## Hg3MgSeTe3 in P4/mmm
MACE-MPA-0 (machine-learned potential) results
remark: without LO-TO splitting
maximum zone-center phonon frequency (no LO-TO splitting): 133 cm^-1

## Hg2CdSeTe2 in P3m1, [1-100]–[11-20] shear strain: +3.6%
PET-OMAD-S+D3(BJ) (machine-learned potential) results
remark: without LO-TO splitting
maximum zone-center phonon frequency (no LO-TO splitting): 168 cm^-1

## Al2Ti in Immm, same cell size and shape as NiAl2
DFT-PBE results
remark: without LO-TO splitting
maximum zone-center phonon frequency (no LO-TO splitting): 408 cm^-1

## NbSc2MgO6 in R32
SevenNet-l3i5 (machine-learned potential) results
remark: without LO-TO splitting
maximum zone-center phonon frequency (no LO-TO splitting): 664 cm^-1